Calculated properties

DFT-HSE06 gives Na2SnSTe2 in P3m1 (remark: doubtful) a near-Fermi-level density of states (DOS, window half-width ≈ 0.2 eV) of 0.485 states/eV per atom.
optB88-vdW predicts that Cu2In in Cmcm (remark: doubtful) has an energy relative to the Fd-3m phase of 50.33 meV atom⁻¹.
DFT-HSE06 predicts that Zn7Sb in P-6m2 has a calculated E_g of 0.00 eV.
optB88-vdW predicts that TaNbWCu in P4mm has a calculated E_g of 0.00 eV.
rVV10 gives BiIn2SbTe6 in Pm (ε_biax = +3% in the (001) plane) a cell volume per atom of 34.7 Å3/atom.
DFT-r2SCAN predicts that BaAsO3 in R3m has a ΔH_f of -2.00 eV per atom.
DFT-PBEsol predicts that BaCa2SeO6 in R-3 (ε_biax = -1% in the (0001) plane) has a static k value of 13.5.
DFT-HSE06 predicts that Na2LiSb in P63/mmc has a ΔH_f of -0.59 eV per atom.
r2SCAN+rVV10 gives sodium tin trichloride in Cmc21 a calculated density of 3.012 g/cm³, a mean NN distance of 2.707 Å, a unit-cell parameter a of 4.136 Å, a b-axis length of 19.06 Å, a c-axis lattice parameter of 6.939 Å and an average distance from the Cl site to its first coordination shell of 2.870 Å.
SevenNet-l3i5 (machine-learned potential) predicts that ordered AlP0.5Sb0.5 in Cm has a cell volume per atom of 25.3 Å3/atom.
DFT (LDA) gives AgCuHgGeSe4 in I-4 (ε_biax = +0.5% in the (100) plane) a calculated E_g of 0.00 eV.
DFT-PBEsol predicts that ZrPtNi4 in F-43m has a near-Fermi-level density of states (DOS, window half-width ≈ 0.2 eV) of 1.063 states/eV per atom, an isotropic shear modulus μ (Hill approximation) of 107.0 GPa, a Young's modulus (Voigt–Reuss–Hill average) of 277.3 GPa, an elastic stiffness constant C11 of 358.5 GPa, an elastic stiffness constant C12 of 160.6 GPa and an elastic stiffness constant C44 of 112.7 GPa.
r2SCAN+rVV10 gives GeSb2Se4 in R-3m (pressure: 1.5 GPa) a unit-cell parameter a of 3.979 Å, a c-axis lattice parameter of 37.99 Å, a calculated density of 6.043 g/cm³, a mean NN distance of 2.778 Å, a minimum distance from Se to its nearest neighbors of 2.772 Å and a maximum first-shell bond length around selenium of 2.975 Å.
DFT-PBEsol gives Sr2LaCu in P4mm (remark: doubtful) a Fermi-surface average of v_F of 2.100 10⁵ m/s.
rVV10 gives MnAsS4 in C2/m (remark: without LO-TO splitting) a top zone-centre optical mode of 343 cm-1.
CAM-B3LYP gives Ga3AsSb2 in Imm2 a calculated E_g of 2.86 eV.
optB88-vdW gives Rh2Cu3 in R-3m (lattice parameters set to Au2Cu3 values) a net spin moment of 0.37 μ_B/atom.
DFT-HSE06 predicts that HfNb3Si2C6 in P3m1 has a bulk modulus B_0 of 199 GPa.
PET-OMAD-S (machine-learned potential) predicts that Cs2Na2Mg4SbAs3 in I4mm (-3.6% biaxial strain in (001), no Poisson relaxation) has an E_strained − E_unstrained of 16.27 meV atom⁻¹ and an avg. in-plane stress (+ = tension) of -2.619 GPa.
DFT-r2SCAN gives ScZrV2As2 in I4mm a near-Fermi-level density of states (DOS, window half-width ≈ 0.2 eV) of 0.418 states/eV per atom.
vdW-DF3-opt2 gives YScCu2 in Fm-3m a ΔH_f of -0.28 eV per atom.
DFT-HSE06 gives In4NAs3 in P3m1 (lattice parameters set to In4NP3 values) a calculated E_g of 0.00 eV.
DFT-r2SCAN gives Hf2ZrTa3Fe6 in Cmmm a lowest zone-centre optic mode frequency (negative when imaginary) of 90.27 cm-1.
GW (G0W0@r2SCAN) predicts that Sr2BiI in R-3m (lattice parameters set to Ca2BiI values) has a calculated E_g^dir of 1.794 eV.